Simulation summary

Compound, Space group, Case, Theory, Remark, Result
BaF2, "Fm-3m, No. 225", "cubic fluorite, shear plane (001), shear direction [110], all other σij = 0", DFT-r2SCAN, -, deformation energy (1.4% strain in shear) 0.3 meV per atom; deformation energy (3.5% strain in shear) 2.0 meV per atom; deformation energy (7% strain in shear) 7.9 meV per atom; deformation energy (10.5% strain in shear) 17.5 meV per atom; deformation energy (14% strain in shear) 30.8 meV per atom; deformation energy (17.5% strain in shear) 47.4 meV per atom
NiAl3, "Pnma, No. 62", "cementite-type structure, axes c < a < b, in shear on (010) along [001], other stresses relaxed", DFT-r2SCAN, -, deformation energy (1.4% strain in shear) 0.8 meV per atom; deformation energy (3.5% strain in shear) 5.0 meV per atom; deformation energy (7% strain in shear) 19.3 meV per atom; deformation energy (10.5% strain in shear) 41.2 meV per atom; deformation energy (14% strain in shear) 67.9 meV per atom; deformation energy (15.8% strain in shear) 82.4 meV per atom
Ru, P63/mmc, "ordered alloy with Ca on 1 of 16 Ru sites, neutral Ru15Ca cell of symmetry P-6m2, in tension along [0001], other stresses relaxed", DFT-r2SCAN, "run without spin, though a magnetic state lies lower at the highest stress", E_strain at tensile strain ε = 15% 245.7 meV per atom; E_strain at tensile strain ε = 17.5% 303.4 meV per atom; E_strain at tensile strain ε = 20% 360.0 meV per atom
CdTe, F-43m, in hydrostatic tension, DFT-r2SCAN, past the first instability in r2SCAN, energy change ΔE from the unstrained state at 12% average linear strain 380.3 meV per atom; energy change ΔE from the unstrained state at 14% average linear strain 485.3 meV per atom; energy change ΔE from the unstrained state at 16% average linear strain 594.8 meV per atom; energy change ΔE from the unstrained state at 18% average linear strain 706.9 meV per atom; energy change ΔE from the unstrained state at 20% average linear strain 820.2 meV per atom
AlN, "P63mc, No. 186", "ordered alloy with C substituting for 1 of 8 Al atoms, wurtzite structure, neutral Al7CN8 supercell, space group Cm, sheared on (10-10) along [-12-10], all other stress components relaxed", DFT-r2SCAN, "the cell distorts with no load, and only one orientation of that was followed", deformation energy (1.4% strain in shear) 0.7 meV per atom; deformation energy (3.5% strain in shear) 4.0 meV per atom; deformation energy (7% strain in shear) 15.9 meV per atom; deformation energy (10.5% strain in shear) 34.9 meV per atom; deformation energy (14% strain in shear) 59.9 meV per atom; deformation energy (17.5% strain in shear) 89.2 meV per atom
ZrN, "Fm-3m, No. 225", "under uniaxial compression along [110], all other stress components relaxed", DFT-r2SCAN, -, stored elastic energy at 12% strain in compression 247.7 meV per atom; stored elastic energy at 14% strain in compression 350.1 meV per atom; stored elastic energy at 16% strain in compression 473.5 meV per atom; stored elastic energy at 18% strain in compression 617.9 meV per atom; stored elastic energy at 20% strain in compression 781.2 meV per atom
TaAl3, I4/mmm, "D022 structure, in uniaxial strain normal to (001), lateral lattice held", DFT-r2SCAN, past the first instability in r2SCAN, E_strain at tensile strain ε = 18% 336.7 meV per atom; E_strain at tensile strain ε = 21% 429.2 meV per atom; E_strain at tensile strain ε = 24% 523.9 meV per atom; E_strain at tensile strain ε = 27% 618.9 meV per atom; E_strain at tensile strain ε = 30% 712.3 meV per atom
V, "Im-3m, No. 229", "tensile loading in the [100] direction, uniaxial stress state", DFT-r2SCAN, past the first instability in r2SCAN, E_strain at tensile strain ε = 7.5% 34.6 meV per atom; E_strain at tensile strain ε = 10% 58.4 meV per atom; E_strain at tensile strain ε = 12.5% 86.7 meV per atom; E_strain at tensile strain ε = 15% 118.3 meV per atom; E_strain at tensile strain ε = 17.5% 151.4 meV per atom; E_strain at tensile strain ε = 18.8% 167.8 meV per atom